Calculated properties

LaCo₂PtAl₂ (space group Cccm, no. 66) was studied in OFR2 (remark: doubtful: the cell and its end members may not have kept one structure), where its enthalpy of mixing ΔH_mix from the P6/mmm end members LaPt₃Al₂ and LaCo₃Al₂ equals -25.36 meV atom⁻¹.
Within r2SCAN meta-GGA, LaCoPt₂Al₂ (space group Cccm, no. 66) (remark: doubtful: the cell and its end members may not have kept one structure) is found to have an enthalpy of mixing ΔH_mix from the P6/mmm end members LaPt₃Al₂ and LaCo₃Al₂ of -24.72 meV atom⁻¹.